DFT results

Formula; Case; Functional; Remark; Result
amorphous Al₂O₃ surface at a coverage of 7.2 F atoms per nm²; "C atom (in CH3; bonded to 3 H, and to Al of the surface) of reacted GaMe3 (split into C2H6Ga (on F) and CH3 (on Al)), adsorbed at an areal density of 0.90/nm²"; r2SCAN+rVV10; "one small patch, and a learned potential made the glass; the surface is metastable, as it has a lower form; other products may be lower"; "shortest C-H bond distance 1.09 angstrom; largest bond length d(C–H) 1.10 angstrom; adsorbate–substrate bond distance d(C–Al) 1.97 angstrom; z coordinate relative to the highest non-hydrogen atom of the slab without adsorbate 0.6 angstrom"
clean Mo(110); "C atom (in C8H10O2Ru; bonded to 3 H and C; one of 2 alike) of reacted tricarbonyl(2,3-dimethylbutadiene)ruthenium (split into C8H10O2Ru (on Mo) and CO (on Mo)), adsorbed at an areal density of 0.89/nm²"; r2SCAN+rVV10; other products may be lower; "shortest C-H bond distance 1.09 angstrom; largest bond length d(C–H) 1.10 angstrom; length of the C–C bond 1.50 angstrom; z coordinate relative to the highest non-hydrogen atom of the slab without adsorbate 5.0 angstrom"
Ir(111)-(2×2) with 0.25 ML of O in fcc sites; "C atom (bonded to 3 H and C; 1.8 Å above the adsorbate-free surface's top heavy atom) of intact adsorbed C2H6, adsorbed at an areal density of 0.98/nm²"; r2SCAN+rVV10; -; "shortest C-H bond distance 1.09 angstrom; largest bond length d(C–H) 1.13 angstrom; length of the C–C bond 1.51 angstrom"
(101) face of alpha-cristobalite SiO₂ carrying 4.9 hydroxyls per square nanometre as single silanols; "C atom (in C6H17HfN2; bonded to 3 H and N; 3.9 Å above the adsorbate-free surface's top heavy atom) of the adsorbed product of the step O-Hf(NEtMe)3* + H2 → O-HfH(NEtMe)2* + HNEtMe (earlier: Hf(NEtMe)4 binds at O-H and loses NEtMe as HNEtMe), adsorbed at an areal density of 0.61/nm²"; r2SCAN+rVV10; the product may have lower forms; "shortest C-H bond distance 1.09 angstrom; largest bond length d(C–H) 1.10 angstrom; interatomic distance between bonded C and N atoms 1.45 angstrom"
bare AlN(10-10); "C atom (in CH3; bonded to 3 H, and to Al of the surface) of reacted SiHMe3 (split into C2H7Si (on Al and N) and CH3 (on Al)), coverage 1.08 per nm²"; r2SCAN+rVV10; other products may be lower; "shortest C-H bond distance 1.09 angstrom; largest bond length d(C–H) 1.10 angstrom; adsorbate–substrate bond distance d(C–Al) 1.98 angstrom; z coordinate relative to the highest non-hydrogen atom of the slab without adsorbate 2.1 angstrom"
amorphous InGaZnO₄ surface at a coverage of 6.9 OH per nm²; "C atom (in CH3O; bonded to 3 H and O) of reacted MeOH (split into CH3O (on Ga) and H (on O)), adsorbed at an areal density of 0.86/nm²"; r2SCAN+rVV10; "one small patch, and a learned potential made the glass; the surface is metastable, as it has a lower form; other products may be lower"; "shortest C-H bond distance 1.09 angstrom; largest bond length d(C–H) 1.10 angstrom; interatomic distance between bonded C and O atoms 1.41 angstrom; z coordinate relative to the highest non-hydrogen atom of the slab without adsorbate 1.3 angstrom"
bare (0001) face of beta-Si₃N₄; C atom (bonded to 3 H and C) of intact adsorbed acetic acid, adsorbed at an areal density of 0.67/nm²; r2SCAN+rVV10; "the surface is metastable, as it has a lower form; at best metastable, as a reacted form is lower"; "shortest C-H bond distance 1.09 angstrom; largest bond length d(C–H) 1.10 angstrom; length of the C–C bond 1.52 angstrom; z coordinate relative to the highest non-hydrogen atom of the slab without adsorbate 2.1 angstrom"
hydroxylated monoclinic HfO₂(1̄11) surface (2.3 terminal OH/nm², 2.3 bridging OH/nm²); "C atom (in C3H7Cl2Si; bonded to 2 H, C and Si) of the adsorbed product of the step O-H* + Si(nPr)Cl3 → O-Si(nPr)Cl2* + HCl, adsorbed at an areal density of 0.76/nm²"; r2SCAN+rVV10; the product may have lower forms; "shortest C-H bond distance 1.09 angstrom; largest bond length d(C–H) 1.10 angstrom; length of the C–C bond 1.53 angstrom; interatomic distance between bonded C and Si atoms 1.89 angstrom; z coordinate relative to the highest non-hydrogen atom of the slab without adsorbate 2.5 angstrom"
Si(100)(2×1) with 0.5 ML NH₂ and 0.5 ML H paired on each dimer, with NH₂ confined to one side of the row; "C atom (in C9H24HfN3; bonded to 2 H, N and C; one of 3 alike) of the adsorbed product of the step N-H* + Hf(NEtMe)4 → N-Hf(NEtMe)3* + HNEtMe, adsorbed at an areal density of 0.85/nm²"; r2SCAN+rVV10; the product may have lower forms; "shortest C-H bond distance 1.10 angstrom; largest bond length d(C–H) 1.11 angstrom; interatomic distance between bonded C and N atoms 1.46 angstrom; length of the C–C bond 1.53 angstrom; z coordinate relative to the highest non-hydrogen atom of the slab without adsorbate 2.2 angstrom"
bare Ru(0001); "C atom (in C2H6ClSi; bonded to 3 H and Si, and to Ru of the surface) of reacted SiMe2Cl2 (split into C2H6ClSi (on Ru) and Cl (on Ru)), coverage 0.99 per nm²"; r2SCAN+rVV10; other products may be lower; "shortest C-H bond distance 1.09 angstrom; largest bond length d(C–H) 1.12 angstrom; interatomic distance between bonded C and Si atoms 1.90 angstrom; adsorbate–substrate bond distance d(C–Ru) 2.60 angstrom; z coordinate relative to the highest non-hydrogen atom of the slab without adsorbate 2.6 angstrom"
gaseous 2-dimethylaminoethanol (Hdmae); "C atom (bonded to 3 H and N; one of 2 alike), isolated, in vacuum"; r2SCAN+rVV10; -; "shortest C-H bond distance 1.09 angstrom; largest bond length d(C–H) 1.10 angstrom; interatomic distance between bonded C and N atoms 1.45 angstrom"
bare MgO(100); "C atom (bonded to 3 H and N; one of 8 alike) of intact adsorbed Ti(NMe2)4, coverage 0.71 per nm²"; r2SCAN+rVV10; -; "shortest C-H bond distance 1.09 angstrom; largest bond length d(C–H) 1.10 angstrom; interatomic distance between bonded C and N atoms 1.45 angstrom; z coordinate relative to the highest non-hydrogen atom of the slab without adsorbate 5.3 angstrom"
clean RuAl(110) surface; "C atom (bonded to 3 H and N; one of 3 alike) of intact adsorbed NMe3, adsorbed at an areal density of 1.00/nm²"; r2SCAN+rVV10; -; "shortest C-H bond distance 1.09 angstrom; largest bond length d(C–H) 1.10 angstrom; interatomic distance between bonded C and N atoms 1.48 angstrom; z coordinate relative to the highest non-hydrogen atom of the slab without adsorbate 3.1 angstrom"
hydroxylated wurtzite ZnO(0001), with 5.6 bridging OH per nm²; "C atom (in C2H5O; bonded to 2 H, O and C) of reacted EtOH (split into C2H5O (on Zn) and H (on O)), coverage 0.92 per nm²"; r2SCAN+rVV10; "the slab has an unscreened polarization field; other products may be lower"; "shortest C-H bond distance 1.10 angstrom; largest bond length d(C–H) 1.11 angstrom; interatomic distance between bonded C and O atoms 1.40 angstrom; length of the C–C bond 1.52 angstrom; z coordinate relative to the highest non-hydrogen atom of the slab without adsorbate 1.5 angstrom"
anatase TiO₂(001) hydroxylated to 4.7 terminal OH groups/nm²; "C atom (in C11H24HfN3; bonded to 3 H and N; one of 6 alike) of reacted HfCp(NMe2)3 (turned into C11H24HfN3 (with H from the slab, on O)), adsorbed at an areal density of 0.78/nm²"; r2SCAN+rVV10; "the real surface's full reconstruction is left out; other products may be lower"; "shortest C-H bond distance 1.09 angstrom; largest bond length d(C–H) 1.10 angstrom; interatomic distance between bonded C and N atoms 1.45 angstrom; z coordinate relative to the highest non-hydrogen atom of the slab without adsorbate 5.2 angstrom"
TiSi₂(001) (Strukturbericht C54, clean surface); "C atom (bonded to 3 H and Pt; one of 2 alike) of intact adsorbed Pt(MeCp)Me3, adsorbed at an areal density of 0.64/nm²"; r2SCAN+rVV10; "the thin slab distorts; the surface is metastable, as it has a lower form; partly dissociated, with a bond stretched by over 18%; at best metastable, as a reacted form is lower"; "shortest C-H bond distance 1.08 angstrom; largest bond length d(C–H) 1.09 angstrom; interatomic distance between bonded C and Pt atoms 2.18 angstrom; z coordinate relative to the highest non-hydrogen atom of the slab without adsorbate 3.5 angstrom"